rMS-RPBEl run on ZrTaIr6 (P4/mmm) finished: density of states within about 0.4 eV of the Fermi level = 0.549 states/eV per atom
WC run on SrLa2AlO (P4/mmm), neutral missing O atom (v_O), 30-atom host supercell finished: density of states within about 0.4 eV of the Fermi level = 0.706 states/eV per atom
DFT (PBEsol) run on In3S4 (Fd-3m), Ni atom occupying an In lattice site (Ni_In) (4-fold site), 16.7% Ni doping finished: density of states within about 0.4 eV of the Fermi level = 0.271 states/eV per atom, spin polarisation near the Fermi level = -61.95 %, net spin moment of the cell = 1.016 μB, largest spin moment on one atom = 0.740 μB
DFT (PBEsol) run on Hf6NiTe2 (P31m), Se atom occupying a Te lattice site (Se_Te), 1-in-6 replacement finished: density of states within about 0.4 eV of the Fermi level = 0.636 states/eV per atom